cinnabar (mercuric sulfide), Tl substitutional on Hg, 1 of 12 replaced by PBE+D3(BJ) (remark: doubtful) => total spin magnetic moment of the cell 0.076 Bohr magnetons, largest local magnetic moment (spin contribution) 0.012 Bohr magnetons
Al5As4P in R3m, neutral As vacancy (site 1 of 4), 40 atoms/cell by PBE (remark: doubtful: the moment doesn't fit the electron count, so bands are partly filled on this k-mesh) => total spin magnetic moment of the cell 0.778 Bohr magnetons, largest local magnetic moment (spin contribution) 0.044 Bohr magnetons
CuAu-ordered AlGaN2 in P-4m2, neutral N self-interstitial, 32 atoms/cell by r2SCAN => total spin magnetic moment of the cell 1 Bohr magnetons, largest local magnetic moment (spin contribution) 0.333 Bohr magnetons
Ga5AlN6 in Cm, neutral N vacancy (site 1 of 6), 36-atom cell by PBE (remark: doubtful: the moment doesn't fit the electron count, so bands are partly filled on this k-mesh) => total spin magnetic moment of the cell 0.576 Bohr magnetons, largest local magnetic moment (spin contribution) 0.073 Bohr magnetons
α-cristobalite silicon dioxide, Ga substitutional on Si, Ga doping level: 25% by PBE+D3 => total spin magnetic moment of the cell 1 Bohr magnetons, largest local magnetic moment (spin contribution) 0.195 Bohr magnetons
Ca3WO6 in P21/c, Cl substituting for O (site 3 of 3), 8.33% Cl by r2SCAN => total spin magnetic moment of the cell 1 Bohr magnetons, largest local magnetic moment (spin contribution) 0.680 Bohr magnetons
Ge3Si3N8 in R3, O substituting for N (next to 2 Ge and 1 Si), 1 in 16 by PBEsol => total spin magnetic moment of the cell 0.926 Bohr magnetons, largest local magnetic moment (spin contribution) 0.104 Bohr magnetons
Al3As2InP2 in Pm, Si substitutional on P (next to 3 Al and 1 In), +2.4% biaxial strain in the (001) plane ({0001} of the parent hexagonal lattice), 1 in 8 substituted by r2SCAN (remark: doubtful: the moment doesn't fit the electron count, so bands are partly filled on this k-mesh) => total spin magnetic moment of the cell 0.689 Bohr magnetons, largest local magnetic moment (spin contribution) 0.083 Bohr magnetons
beta-germanium(IV) nitride in P63/m, neutral Ge vacancy, 28 atoms/cell by PBEsol => total spin magnetic moment of the cell 4 Bohr magnetons
CdS4TeZn4 in Cm, Ga substitutional on Zn (site 2 of 4), 1 of 12 replaced by PW91 (remark: doubtful) => total spin magnetic moment of the cell 0.335 Bohr magnetons, largest local magnetic moment (spin contribution) 0.073 Bohr magnetons
Li2O6TeZr in R3, neutral Li vacancy (site 1 of 2), 40 atoms/cell by PBE => total spin magnetic moment of the cell 1 Bohr magnetons, largest local magnetic moment (spin contribution) 0.099 Bohr magnetons
Al3PAs2 in I-4m2, neutral P vacancy, 30-atom cell by RPBE => total spin magnetic moment of the cell 1 Bohr magnetons, largest local magnetic moment (spin contribution) 0.035 Bohr magnetons
As3Ga3In2Sb2 in Cm, neutral As vacancy (site 3 of 3), 30 atoms/cell by WC (remark: doubtful) => total spin magnetic moment of the cell 0.121 Bohr magnetons, largest local magnetic moment (spin contribution) 0.019 Bohr magnetons
GeO8Si3 in C2, B substitutional on Si (site 1 of 2), 1 of 12 replaced by r2SCAN => total spin magnetic moment of the cell 1 Bohr magnetons, largest local magnetic moment (spin contribution) 0.268 Bohr magnetons
rock-salt strontium sulphide, I substitutional on S, 1 of 16 replaced by PBEsol (remark: doubtful) => total spin magnetic moment of the cell 0.290 Bohr magnetons, largest local magnetic moment (spin contribution) 0.005 Bohr magnetons
Mo3Se8W in P-6m2, neutral Mo vacancy (site 2 of 2), 36 atoms/cell by LDA (remark: doubtful: the moment doesn't fit the electron count, so bands are partly filled on this k-mesh) => total spin magnetic moment of the cell 0.699 Bohr magnetons, largest local magnetic moment (spin contribution) 0.147 Bohr magnetons
Ba2NbO6Ru in P4/mmm, N substitutional on O (next to 2 Nb), N doping level: 16.7% by r2SCAN (remark: doubtful) => total spin magnetic moment of the cell 0.099 Bohr magnetons, largest local magnetic moment (spin contribution) 0.047 Bohr magnetons
YSi2NbO8 in I-4, F substituting for O (site 1 of 2), 1 in 16 by AM05 => total spin magnetic moment of the cell 1 Bohr magnetons, largest local magnetic moment (spin contribution) 0.523 Bohr magnetons
AlGa2N6Sc3 in Cm, neutral Ga vacancy (site 1 of 2), 36 atoms/cell by r2SCAN+rVV10 => total spin magnetic moment of the cell 3 Bohr magnetons, largest local magnetic moment (spin contribution) 0.563 Bohr magnetons
CdMg2O4Zn in P3m1, neutral Zn vacancy, 32 atoms/cell by PBEsol => total spin magnetic moment of the cell 2 Bohr magnetons, largest local magnetic moment (spin contribution) 0.353 Bohr magnetons
AsIn4P2Sb in Amm2, neutral antisite In on the Sb sublattice, 32 atoms/cell by LDA (remark: doubtful) => total spin magnetic moment of the cell 0.273 Bohr magnetons, largest local magnetic moment (spin contribution) 0.056 Bohr magnetons
Al5As4Ga3Sb4 in P3m1, Be substitutional on Al (site 4 of 5), Be doping level: 20% by WC (remark: doubtful: a missing or small moment may come from starting with too little spin, or none) => total spin magnetic moment of the cell 0.000 Bohr magnetons, largest local magnetic moment (spin contribution) 0.000 Bohr magnetons
MgO6Sn2Zn in R3, neutral antisite Zn on the Sn sublattice (site 2 of 2), 40 atoms/cell by r2SCAN => total spin magnetic moment of the cell 2 Bohr magnetons, largest local magnetic moment (spin contribution) 0.228 Bohr magnetons
CN4Si2 in Aea2, neutral Si vacancy, 28 atoms/cell by PBE => total spin magnetic moment of the cell 4.001 Bohr magnetons